First-principles data

Cd4Hg2S3TeSe2 (Cm), -2.4% biaxial strain in the (001) plane by r2SCAN (remark: without LO-TO splitting) -> top optical phonon 291 cm-1
cubic Ba4O3 (P-43m) by r2SCAN -> volume 32 Å³/atom
hexagonal AgAuAl2O4 (P-6m2), +3% axial strain in the [0001] direction by ωB97X -> calculated smallest direct gap 7.166 eV
triclinic ordered MgSn0.75Ge0.25N2 (P1) by PBEsol -> hole mass (harmonic mean over directions) 0.458 m_e, shear modulus (Hill average) 65.47 GPa, Young's modulus (Hill average) 168.7 GPa, highest zone-centre vibration of the computed cell 692.9 cm⁻¹, energy of mixing from MgGeN2 and MgSnN2 in the Pna21 structure 8.551 meV/atom, Poisson's ratio (Hill average) 0.288